Simulation summary

## amorphous InGaZnO4 of low density (4.75 g/cm³), Ga atom (bonded to 4 O at 1.82 to 1.87 Å), defect-free, quenched sample 2
LAK on r2SCAN geometries results
remark: such values missed their lab check; a learned potential made the glass
C_Q (e²qQ/h) of ⁷¹Ga: 23.4 MHz